Simulation summary

Task: estimate the PBEsol ΔSCF on r2SCAN+rVV10 geometries result for an O atom (in HO4Ru; bonded to Ru, and to Si of the surface; O-Ru 1.99 Å, O-surface Si 1.63 Å) of reacted RuO4 (split into HO3Ru (with H from the slab, on Si) and O (on Si)) on Si(110) surface with each outermost Si atom capped by one H atom (adsorbed at a surface density of 0.80 × 10¹⁴ per cm²) (remark: its lab check passed, but had no case like this; other products may be lower).
Answer: O 1s binding energy (referenced to the vacuum level of the adsorbate-free surface, calibrated to one measured line) 533.94 eV

Q: What does PBEsol ΔSCF on r2SCAN+rVV10 geometries give for an O atom (bonded to C) of intact adsorbed CoCp(CO)2 on bare anatase TiO2(101) (coverage 0.86 per nm²) (remark: its lab check passed, but had no case like this)?
A: The O 1s binding energy (referenced to the vacuum level of the adsorbate-free surface, calibrated to one measured line) is 538.86 eV and the O 1s core-level shift with respect to the substrate line is 3.19 eV.

Task: estimate the r2SCAN ΔSCF on r2SCAN+rVV10 geometries result for an O atom (in CH3O; bonded to C, and to 3 Ru of the surface) of the adsorbed product of the step MeOH → OMe* + H* (MeOH dissociates at a bond to H) on (2×2)-O_hcp/Ru(0001) at θ_O = 0.25 (adsorbed at a surface density of 0.99 × 10¹⁴ per cm²) (remark: the product may have lower forms).
Answer: EB(O 1s) (EF = 0, calibrated to one experimental line) 531.36 eV

Task: estimate the r2SCAN ΔSCF on r2SCAN+rVV10 geometries result for a surface O atom (bonded to H and 2 Zn; 0.1 Å above the adsorbate-free surface's top heavy atom; one of 2 alike) beside the adsorbed product of the step O-H* + Sn(tBu)(NMe2)3 → O-Sn(tBu)(NMe2)2* + HNMe2 on hydroxylated w-ZnO(0001) with a bridging OH coverage of 5.6 nm⁻² (adsorbed at a surface density of 0.92 × 10¹⁴ per cm²) (remark: its lab check passed, but had no case like this; the slab has an unscreened polarization field; the slab's own field lowers the top's lines by roughly 0.2 eV against the substrate's; the product may have lower forms).
Answer: O 1s binding energy (referenced to the vacuum level of the adsorbate-free surface, calibrated to one measured line) 534.01 eV, O 1s core-level shift with respect to the substrate line 0.74 eV and initial-state contribution to the substrate-referenced oxygen 1s binding-energy shift -0.19 eV

Q: What does LAK ΔSCF on r2SCAN geometries give for an O atom (bonded to 4 Al at 1.82 to 2.16 Å; 2.8 Å into the amorphous Al2O3 from the electrode's outer plane) in a stack of amorphous Al2O3 film between (111)-oriented platinum electrodes (remark: atoms' shifts narrowly missed their lab check; one small model of the interface; the oxide's binding energies are probably too high)?
A: The O 1s core-electron binding energy (CEBE) from the Fermi level, with one-line calibration to experiment is 530.40 eV.

Q: What does r2SCAN ΔSCF on r2SCAN+rVV10 geometries give for a surface O atom (bonded to H and Al, and to Nb of the adsorbate; donating an H bond to O; 0.8 Å above the adsorbate-free surface's top heavy atom) beside intact adsorbed NbCl5 on hydroxylated α-Al2O3(0001), with 15.3 bridging OH per nm² (coverage 0.73 per nm²) (remark: its lab check passed, but had no case like this; a bond of the surface opens)?
A: The O 1s binding energy (referenced to the vacuum level of the adsorbate-free surface, calibrated to one measured line) is 535.75 eV, the O 1s core-level shift with respect to the substrate line is 1.51 eV, the initial-state contribution to the substrate-referenced oxygen 1s binding-energy shift is 2.00 eV and the O 1s core-level shift from the substrate line (final-state part only) is -0.49 eV.

Q: What does HSE06 ΔSCF on r2SCAN+rVV10 geometries give for an O atom (in C7H12NOZr; bonded to H and Zr; accepting an H bond from O) of the adsorbed product of the step O-Zr(C5H5)(NMe2)2* + H2O → O-Zr(C5H5)(NMe2)(OH)* + HNMe2 (earlier: ZrCp(NMe2)3 binds at O-H and loses NMe2 as HNMe2) on amorphous Ta2O5 with 4.7 OH groups/nm² (adsorbed at a surface density of 0.79 × 10¹⁴ per cm²) (remark: its lab check passed, but had no case like this; one small patch, and a learned potential made the glass; the surface is metastable, as it has a lower form; the product may have lower forms)?
A: The O 1s binding energy (referenced to the vacuum level of the adsorbate-free surface, calibrated to one measured line) is 536.47 eV and the O 1s core-level shift with respect to the substrate line is 1.16 eV.

Q: What does r2SCAN ΔSCF on r2SCAN+rVV10 geometries give for an O atom (in C11H20O2; bonded to H and C; donating an H bond to O) of reacted 2,2,6,6-tetramethyl-3,5-heptanedione (enol) (inserted into a surface Si-N bond) on a-Si3N4 with 4.3 NH2/nm² and 4.3 NH/nm² (adsorbed at a surface density of 0.43 × 10¹⁴ per cm²) (remark: its lab check passed, but had no case like this; one small patch, and a learned potential made the glass; the surface is metastable, as it has a lower form; other products may be lower)?
A: The O 1s binding energy (referenced to the vacuum level of the adsorbate-free surface, calibrated to one measured line) is 536.79 eV.